{"compound": "K2LiNiCl6", "space_group": "R-3m, no. 166", "method": "r2SCAN+U", "number of 3p electrons per potassium atom in filled states": 6.0, "barycentre of the filled part of the K 3p band referenced to the Fermi energy [eV]": -11.78, "number of 3d electrons per nickel atom in filled states": 8.2, "barycentre of the filled part of the Ni 3d band referenced to the Fermi energy [eV]": -3.37, "number of 3p electrons per chlorine atom in filled states": 5.6, "barycentre of the filled part of the Cl 3p band referenced to the Fermi energy [eV]": -1.68}
{"compound": "VCrPt3", "space_group": "C2/c, no. 15", "method": "r²SCAN", "number of 3d electrons per vanadium atom in filled states": 3.8, "barycentre of the filled part of the V 3d band referenced to the Fermi energy [eV]": -1.92, "number of 3d electrons per chromium atom in filled states": 5.0, "barycentre of the filled part of the Cr 3d band referenced to the Fermi energy [eV]": -2.02, "number of 5d electrons per platinum atom in filled states": 8.9, "barycentre of the filled part of the Pt 5d band referenced to the Fermi energy [eV]": -3.86}